First-principles data

With SevenNet-0 (machine-learned potential), we obtain for LaYTi2S6 (Fm-3m) a bulk modulus of 107 GPa.
Calculations on Pd (Fm-3m) with SCAN yield a bulk modulus of 198 GPa. As measured, Pd (Fm-3m) has a bulk modulus of 190.9 GPa (fcc).
Calculations on Ge₁₁C₃ (Cm) with PET-OMAD-S (machine-learned potential) yield a bulk modulus of 95 GPa.
Calculations on SnNa₂MgSe₄ (C2/m) with PET-OMAD-S (machine-learned potential) yield a bulk modulus of 38 GPa.
Calculations on galena (lead sulfide) (Fm-3m) (starting from the halite prototype) with MACE-MPA-0 (machine-learned potential) yield a bulk modulus of 50 GPa. As measured, it has a bulk modulus of 62.2 GPa (galena, single crystal, 298 K, from single-crystal elastic constants).
With r2SCAN, we obtain for B2 cesium bromide a bulk modulus of 16 GPa. Measurements on it find a bulk modulus of 15.93 GPa (CsCl structure, 298 K, from single-crystal elastic constants).
With PET-MAD-S 1.6 (machine-learned potential), we obtain for CaPbAl4Se8 (P422) a bulk modulus of 37 GPa.
Calculations on Cd6Se3TeS2 (P2) with PET-OMat-S (machine-learned potential) yield a bulk modulus of 48 GPa.
With PET-OMat-S (machine-learned potential), we obtain for Zn₂CdTe₃ (C222) a bulk modulus of 43 GPa.
With PET-OMat-S (machine-learned potential), we obtain for Mg2Cd2TeSe3 (R3m) a bulk modulus of 41 GPa.
With PBE, we obtain for ZnTlY₃P₄ (P-43m) a bulk modulus of 40 GPa.
With rev-vdW-DF2, we obtain for SnAl₂ (I4/mmm) (remark: doubtful: it relaxed to a cell whose proportions differ from the given one's by over 8%) a bulk modulus of 50 GPa.
Calculations on Ta3W4 (R3) with EAM (force field) yield a bulk modulus of 255 GPa.
Calculations on Ga5Al2SbAs6 (R3m) with GFN1-xTB (tight binding) yield a bulk modulus of 59 GPa.
Calculations on YS (Fm-3m) (on the lattice of LaS) with optB88-vdW yield a bulk modulus of 32 GPa. Experimentally, unstrained YS (Fm-3m) has a bulk modulus of 96.95 GPa.
With MACE-MPA-0 (machine-learned potential), we obtain for Ba2AsNbO6 (P4/mmm) a bulk modulus of 115 GPa.
With PET-MAD-S 1.6 (machine-learned potential), we obtain for TiSiC₂ (P3m1) a bulk modulus of 183 GPa.
Calculations on K₂O (potassium oxide) (Fm-3m) with PBEsol yield a bulk modulus of 31 GPa.
With PET-OMat-S (machine-learned potential), we obtain for GaP (gallium phosphide) a bulk modulus of 75 GPa. Experiment gives it a bulk modulus of 87.4 GPa (zincblende, EXAFS).
With PBE, we obtain for alpha-lithium nitride a bulk modulus of 54 GPa.
With GFN1-xTB (tight binding), we obtain for MoZrS₄ (P-6m2) (remark: doubtful: it relaxed to a cell whose proportions differ from the given one's by over 8%) a bulk modulus of 53 GPa.
With MACE-MPA-0 (machine-learned potential), we obtain for LaB₆ (lanthanum hexaboride) (Pm-3m) a bulk modulus of 202 GPa. Experiment gives it a bulk modulus of 164 GPa (CaB6 type).
Calculations on SrInN (P4₂/mmc) with PET-MAD-S 1.6 (machine-learned potential) yield a bulk modulus of 61 GPa.
With PBE, we obtain for Cu₂AgTi (Fm-3m) a bulk modulus of 127 GPa.
With MACE-MPA-0 (machine-learned potential), we obtain for CoTh₂N₃ (Immm) a bulk modulus of 185 GPa.
With PBEsol, we obtain for GaSb (gallium antimonide) a bulk modulus of 51 GPa. Experimentally, it has a bulk modulus of 56 GPa (polycrystal, 298 K).
Calculations on Zr₂HfSiO₈ (C222) with MACE-MPA-0+D3(BJ) (machine-learned potential) yield a bulk modulus of 183 GPa.
With GFN1-xTB (tight binding), we obtain for wurtzite GaN (P63mc) a bulk modulus of 98 GPa. In the lab, it shows a bulk modulus of 194 GPa (hexagonal, Voigt average of measured single-crystal stiffnesses).
Calculations on LiBaTeF (P4/nmm) with LDA yield a bulk modulus of 43 GPa.
With MACE-MPA-0 (machine-learned potential), we obtain for RuCoAl2 (P4mm) a bulk modulus of 187 GPa.
With r2SCAN, we obtain for AgPO₃ (silver metaphosphate) (Fd-3m) a bulk modulus of 233 GPa.
With r2SCAN, we obtain for rock-salt GaAs (Fm-3m) a bulk modulus of 84 GPa. In experiments on GaAs (F-43m), the bulk modulus is 75.3 GPa (293 K).